First-principles data

We ran transition-state theory on rev-vdW-DF2//r2SCAN+rVV10 on the reaction O-H* + Mo(C6H6)2 → O-Mo(C6H6)(C6H6·H)* at a full inhibitor layer of acetic acid (bound by AcOH + OH* → C2H3O2* + H2O; 3.4 per nm²) on OH-terminated amorphous SiO2 (4.1 OH nm⁻²) (1.45 nm² cell, gas at 10 Pa) (remark: not checked against measurements; one patch of a glass that a learned potential made; the slab has a lower form; with estimated vibrations) and found that its log10 of the first-order rate constant for reaction of the adsorbed species, in s⁻¹, at 250 °C is -12.1.

When the reaction N-H* + MoO2Cl2 → N-MoO2Cl* + HCl at a full inhibitor layer of pivalic acid (bound by tBuCOOH + NH2* → C5H9O2* + NH3; 3.4 per nm²) on amorphous Si3N4, surface groups: 4.3 NH2/nm² + 4.3 NH/nm² (1.16 nm² cell, gas at 10 Pa) is calculated with transition-state theory on HSE06-D3(BJ)//r2SCAN+rVV10 (remark: not checked against measurements; from a constrained structure, not a true saddle; its edge-sharing tetrahedra may be unusually reactive; one patch of a glass that a learned potential made; the slab has a lower form; with estimated vibrations), the log10 of the first-order rate constant for reaction of the adsorbed species, in s⁻¹, at 400 °C is -13.0.